Task: estimate the r2SCAN+rVV10 result for the reaction AsH2C(CH3)3(g) → AsHC(CH3)3* + H* (dissociative adsorption; AsHC(CH3)3 goes to the In atom and H to the P atom) at two bonded surface atoms (bare In and bare P) on pristine (110) facet of InP (simulation cell of area 1.47 nm²).
Answer: TS bond length of the new As-In bond 2.66 Å, TS bond length of the new H-P bond 1.71 Å, saddle-point distance R(As···H) of the bond broken in the reaction 1.84 Å and lower limit of the transition-state imaginary vibrational frequency 693 cm⁻¹